Calculated properties

- Mg18GeSe6S13 (R3, rhombohedral), phosphorus replacing sulfur: the study of a defect (r²SCAN+rVV10, against HSE06's band edges, with one trapped carrier's self-interaction removed) defect's formation energy in mid-gap, under the growth that favours it 1.26 eV
- Ge2B2O5 (C2/c, monoclinic): hybrid DFT (HSE06) computed least direct gap 4.67 eV, computed band gap with spin-orbit coupling 4.44 eV, density 2.57 g/cm³, energy above competing phases 92 meV/atom
- Re7Os (Fm-3m, cubic): DFT (r2SCAN) computed band gap 0.0 eV
- KYCd2S4 (R3m, rhombohedral): hybrid DFT (HSE06) computed band gap 3.0 eV
- W3MoC4 (P-6m2, hexagonal): DFT (r2SCAN) formation energy -0.2 eV per atom
- (COS)(CO2)5 (P21, monoclinic): r²SCAN+rVV10 bulk modulus 10 GPa
- Tl4Sn5S12 (P-1, triclinic): r²SCAN+rVV10 density 5.57 g/cm³, energy above competing phases 15 meV/atom, cohesive energy 3.54 eV/atom; vs expt.: density 5.57 g/cm³ (triclinic, calculated from X-ray cell)
- Ba2Sc2(B2O5)(BO3)2 (P-1): hybrid DFT (HSE06) computed band gap 6.2 eV
- La16CuNi7O32 (P-1, triclinic): r²SCAN+U bulk modulus 138 GPa
- MgTlAs (R-3m, rhombohedral): rev-vdW-DF2 volume 27 Å³ per atom
- AsSBr (001) (P21/c, monoclinic): r²SCAN+rVV10 surface energy 0.2 J/m²
- LiMg7Hg7MoSe8S8 (Pm, monoclinic): hybrid DFT (HSE06) computed band gap 0.8 eV
- YInAl2O6 (Pmc21, orthorhombic): DD-RSH-CAM with spin-orbit coupling computed band gap 6.2 eV
- Ni10O9 (R-3m, rhombohedral): DFT (r2SCAN) density 6.94 g/cm³, energy above competing phases 49 meV/atom, cohesive energy 4.85 eV/atom
- BiTe (R-3m), wavelength: 633, thickness: 10: DFT (r2SCAN) least plasma energy over polarisations 0.31 eV, ratio of the second-greatest to the greatest of the three principal plasma energies 1, reflectance at 633 nm 61 %, plasmonic quality −ε1/ε2 at 633 nm 0.00, lightness L* 84, redness a* -1
- CsRbSn2O3 (R-3m, rhombohedral): the study of doping limits (r²SCAN, against HSE06's band edges) p-type doping limit above the valence-band top -0.80 eV
- 2H-NbSe2: r²SCAN+rVV10 (remark: the magnetic order is undecided) magnetic moment 0.3 μB per atom
- Mg8Cd7Sn16GeP32 (P-4): HSEsol computed band gap with spin-orbit coupling 0.54 eV, density 4.15 g/cm³, energy above competing phases 36 meV/atom
- InGaTeO6 (11-20) (P321, trigonal): DFT (r2SCAN) surface energy 1.5 J/m²
- ZrAl2 (310) (Cmmm, orthorhombic): DFT (r2SCAN) surface energy 1.9 J/m²
- LiBaP (11-22) (P-6m2, hexagonal): DFT (r2SCAN) surface energy 0.7 J/m²
- Mg2Ag7Ga3 (P-3m1, trigonal): DFT (r2SCAN) density 8.25 g/cm³, energy above competing phases 22 meV/atom, cohesive energy 2.74 eV/atom, states at Fermi level 0.23 per eV per atom
- Lu6MgPt7 (R-3, rhombohedral), helium in an interstitial position: MS2 change of the cell's net moment with one He atom added 0.00 μB
- WF4 (P-1, triclinic): DFT (r2SCAN) density 6.40 g/cm³, energy above competing phases 158 meV/atom, cohesive energy 4.82 eV/atom; vs expt.: WF4 (phase not stated): cohesive energy 4.93 eV per atom (heats of formation)